Simulation summary

- HfPdNiGa in #216: PBEsol E$_{f}$ -0.64 eV atom⁻¹
- Sc2Cu4Al3Ga3 in P6/mmm, 1 + 1 superlattice: PBEsol E$_{f}$ -0.32 eV atom⁻¹
- L12 TaRh$_{3}$: OFR2 (remark: doubtful: it includes the strain energy of another functional's geometry) E$_{f}$ -0.61 eV atom⁻¹
- RhSnS in #14: vdW-DF-C09 (remark: doubtful: it includes the strain energy of another functional's geometry) E$_{f}$ -0.68 eV atom⁻¹
- BaMgO$_{4}$ in #5: RPA@r²SCAN E$_{f}$ -1.81 eV atom⁻¹
- HgZn$_{2}$SeTe$_{2}$ in #21: HSE06 E$_{f}$ -0.40 eV atom⁻¹
- Ca$_{4}$CdPb$_{2}$ in #166: r2SCAN E$_{f}$ -0.63 eV atom⁻¹
- CuAgAs2S2 in P21/c, 2 + 2 superlattice: PBEsol E$_{f}$ -0.11 eV atom⁻¹
- CoCu$_{2}$ in #63: MACE-MPA-0 (machine-learned potential) E$_{f}$ 0.16 eV atom⁻¹
- LiTlBr$_{2}$Cl$_{2}$ in #11, SL with (m, n) = (2, 2): rev-vdW-DF2 E$_{f}$ -1.14 eV atom⁻¹
- SnSi4C in Cm: PBEsol E$_{f}$ 0.28 eV atom⁻¹
- MnRhZn$_{2}$ in #123: r²SCAN-L (remark: doubtful: it includes the strain energy of another functional's geometry) E$_{f}$ -0.26 eV atom⁻¹